| Formula | Symmetry | Functional | Remark | Mixing enthalpy with respect to I-42m Cu2HgSiTe4 and I-42m Cu2HgSiS4 [meV/atom] |
|---|---|---|---|---|
| HgCu2SiTeS3 | No. 8 | DFT-r2SCAN | - | 31.35 |
| HgCu2SiTe2S2 | No. 42 | DFT (LDA) | doubtful: it includes the strain energy of another functional's geometry | 55.78 |